Calculated properties

Task: estimate the rev-vdW-DF2 result for Ga<sub>4</sub>B<sub>2</sub>N<sub>3</sub>P<sub>3</sub> in P3m1, No. 156.
Answer: DOS within ~0.4 eV of E<sub>F</sub> 0.149 states/eV per atom

Q: What does DFT-PBE give for Hf<sub>4</sub>ZrTa<sub>5</sub>Si<sub>6</sub> in P3, No. 143 (+3.6% biaxial strain in the (0001) plane)?
A: The DOS within ~0.4 eV of E<sub>F</sub> is 0.631 states/eV per atom.

Task: estimate the r2SCAN+D3(BJ) result for β-Ag<sub>2</sub>Te (+1.5% shear strain between [010] and [100]) (remark: doubtful).
Answer: DOS within ~0.4 eV of E<sub>F</sub> 0.040 states/eV per atom

Q: What does r2SCAN+D4 give for Al3B5N8 in P3m1 (at 1 GPa)?
A: The DOS within ~0.4 eV of E<sub>F</sub> is 0.164 states/eV per atom.

Q: What does DFT (r2SCAN) give for HfTiVN<sub>3</sub> in P3m1, No. 156?
A: The DOS within ~0.4 eV of E<sub>F</sub> is 0.511 states/eV per atom.

Task: estimate the DFT (LDA) result for CuNiSe2 in P3m1.
Answer: DOS within ~0.4 eV of E<sub>F</sub> 0.564 states/eV per atom

Task: estimate the DFT-PBE result for VW<sub>3</sub>S<sub>4</sub>Se<sub>4</sub> in P3m1, No. 156 (on the lattice of TaW3S4Se4).
Answer: DOS within ~0.4 eV of E<sub>F</sub> 0.158 states/eV per atom, spin polarisation in the vicinity of the Fermi level -21.60 % and maximum local spin moment 0.692 μB

Q: What does DFT-PBE give for Ni4GeSi3 in P21 (-1.5% biaxial strain in the (001) plane)?
A: The DOS within ~0.4 eV of E<sub>F</sub> is 0.300 states/eV per atom, the ΔE vs. the undeformed cell is 2.773 meV/atom and the average in-plane normal stress (+ tensile, − compressive) is -2.263 GPa.

Task: estimate the RPBE result for TaSiC<sub>2</sub> in P3m1, No. 156 (-0.5% biaxial strain in the (10-10) plane).
Answer: DOS within ~0.4 eV of E<sub>F</sub> 0.314 states/eV per atom

Q: What does optB88-vdW give for TiNbMo<sub>2</sub>O<sub>10</sub> in P4mm, No. 99 (remark: doubtful)?
A: The DOS within ~0.4 eV of E<sub>F</sub> is 0.191 states/eV per atom.

Q: What does DFT-PBE give for MnP-type FeP in Pnma (remark: doubtful: the average over energy may be far from the value at the Fermi level itself, and can even change the other way)?
A: The DOS within ~0.4 eV of E<sub>F</sub> is 0.431 states/eV per atom.

Task: estimate the PW91 result for Zr<sub>2</sub>TiN<sub>3</sub> in P2<sub>1</sub>/m, No. 11.
Answer: DOS within ~0.4 eV of E<sub>F</sub> 0.366 states/eV per atom